First-principles data

Rh3Ru (space group No. 221); r2SCAN; density 12.41 g/cm³; mean distance to the nearest neighbour 2.686 Å; lattice constant a 3.799 Å; mean distance from Rh to its 12 nearest neighbours 2.686 Å; mean distance from Ru to its 12 nearest neighbours 2.686 Å
Cd4SnSSe4 (space group R3m); PBEsol; density 6.767 g/cm³; mean distance to the nearest neighbour 2.798 Å; lattice constant a 3.998 Å; lattice constant c 48.73 Å; mean distance from the Cd site to its 6 nearest neighbours 2.809 Å
KCdSbBrF5 (space group P1); PBEsol; density 3.743 g/cm³; mean distance to the nearest neighbour 2.206 Å; lattice constant a 5.906 Å; lattice constant b 6.064 Å; lattice constant c 6.282 Å; mean distance from the F site to its 2 nearest neighbours 2.226 Å
WTaO4 (space group No. 113); PBEsol; density 10.44 g/cm³; mean distance to the nearest neighbour 1.991 Å; lattice constant a 4.932 Å; lattice constant c 5.606 Å; mean distance from the Ta site to its 6 nearest neighbours 2.058 Å
InGaAl2N4 (space group Amm2); r2SCAN; density 5.148 g/cm³; mean distance to the nearest neighbour 1.928 Å; lattice constant a 3.220 Å; lattice constant b 6.458 Å; lattice constant c 9.137 Å; mean distance from the N site to its 4 nearest neighbours 1.979 Å
body-centered cubic Li, uniaxial strain ε = -1.2% along [001]; r2SCAN; density 0.548 g/cm³; mean distance to the nearest neighbour 3.013 Å; shortest distance from Li to its first shell of neighbours 3.013 Å; longest distance from Li to its first shell of neighbours 3.013 Å; mean transverse strain 0.659 %; vs experiment: unstrained Li (Im-3m): density = 0.534 g/cm³ (at STP)
Ag3Pd2 (space group No. 12); r2SCAN; density 10.99 g/cm³; mean distance to the nearest neighbour 2.822 Å; lattice constant a 8.946 Å; lattice constant b 4.030 Å; lattice constant c 6.323 Å; β of the conventional cell 134.7 °
Sn2HgMgAs4 (space group No. 82); r2SCAN; density 5.639 g/cm³; mean distance to the nearest neighbour 2.624 Å; lattice constant a 6.120 Å; lattice constant c 11.98 Å; mean distance from Hg to its 4 nearest neighbours 2.663 Å; mean distance from Mg to its 4 nearest neighbours 2.617 Å
ordered Cd0.75Zn0.25O (space group No. 215); r2SCAN; density 6.445 g/cm³; mean distance to the nearest neighbour 2.061 Å; lattice constant a 4.936 Å; mean distance from the O site to its 4 nearest neighbours 2.141 Å
Al4AuSi (space group No. 123); r2SCAN; density 5.144 g/cm³; mean distance to the nearest neighbour 2.596 Å; lattice constant a 4.401 Å; lattice constant c 5.550 Å; mean distance from the Au site to its 8 nearest neighbours 2.609 Å
CsLaTe2 (space group R-3m); PBEsol; density 5.242 g/cm³; mean distance to the nearest neighbour 3.358 Å; lattice constant a 4.689 Å; lattice constant c 26.30 Å; mean distance from the Cs site to its 6 nearest neighbours 3.787 Å
InSc2Zn (space group No. 63); r2SCAN; density 5.479 g/cm³; mean distance to the nearest neighbour 2.937 Å; lattice constant a 6.898 Å; lattice constant b 9.771 Å; lattice constant c 4.858 Å; mean distance from the Zn site to its 12 nearest neighbours 3.116 Å